DFT results

Task: estimate the HSE06 result for Ta4Co7IrAl4 [Immm, no. 71] (close dopant pair) (remark: doubtful: it includes the strain energy of another functional's geometry).
Answer: pair interaction energy (negative = attractive) 0.047 eV

Q: What does PET-OMat-S (machine-learned potential) give for Ni6V6O19Cl2 [P1] (middle pair) (remark: doubtful: the cells may differ in a second way, such as a distortion that only some of them made, so their differences needn't come from the stated change)?
A: The pair interaction energy (negative = attractive) is 0.008 eV.

Q: What does r²SCAN give for Ga13Pb2Al10N25 [P1] (close pair)?
A: The pair interaction energy (negative = attractive) is -0.326 eV.

Task: estimate the SevenNet-0 (machine-learned potential) result for Y4Ru6SiGe9 [P1] (far pair).
Answer: pair interaction energy (negative = attractive) 0.160 eV

Q: What does OFR2 give for Ru2Zn11In [P1, no. 1] (close dopant pair) (remark: doubtful: it includes the strain energy of another functional's geometry)?
A: The pair interaction energy (negative = attractive) is 0.058 eV.

Q: What does r²SCAN give for Sc13Ag13S2O24 [P-1, no. 2] (large pair separation)?
A: The pair interaction energy (negative = attractive) is -0.379 eV.

Task: estimate the PBEsol result for ordered Hf4.5Zr6.5TaN12 [P31m, no. 157] (middle pair) (remark: doubtful: the reference from which the result counts may be unsound).
Answer: pair interaction energy (negative = attractive) -0.019 eV

Q: What does r2SCAN+SOC give for Cd9Hg6Te2Se13 [Cm, no. 8] (large pair separation) (remark: doubtful: it includes the strain energy of another functional's geometry)?
A: The pair interaction energy (negative = attractive) is -0.161 eV.

Q: What does MACE-MPA-0 (machine-learned potential) give for CuAu11Si2 [Cm, no. 8] (close dopant pair)?
A: The pair interaction energy (negative = attractive) is -0.069 eV.

Task: estimate the PBEsol result for Pd7AuNi4Zn4 [Fd-3m, no. 227] (large pair separation) (remark: doubtful: the cells may differ in a second way, such as a distortion that only some of them made, so their differences needn't come from the stated change).
Answer: pair interaction energy (negative = attractive) 0.025 eV

Task: estimate the PET-OMAD-S (machine-learned potential) result for Bi2Si3O8Br [P1, no. 1] (large pair separation).
Answer: pair interaction energy (negative = attractive) -1.960 eV

Q: What does r2SCAN+rVV10 give for Pb8Sn4S9BrSe2 [Cm] (close pair) (remark: doubtful: it includes the strain energy of another functional's geometry)?
A: The pair interaction energy (negative = attractive) is 0.402 eV.